DFT results

- fluorinated monoclinic HfO2(001), with 7.6 bridging F per nm², surface Hf atom (bonded to 4 O and 2 F, and to F of the adsorbate; 1.0 Å below the adsorbate-free surface's top heavy atom) beside reacted ClF3 (split into ClF2 (on O) and F (on Hf)), coverage 0.95 per nm²: PBEsol ΔSCF on r2SCAN+rVV10 geometries (remark: its lab check passed, but had no case like this; one of several forms of this termination; the surface is metastable, as it has a lower form; other products may be lower; less sure for a transition metal in a compound) EB(Hf 4f7/2) − EB(substrate Hf 4f7/2) 0.37 eV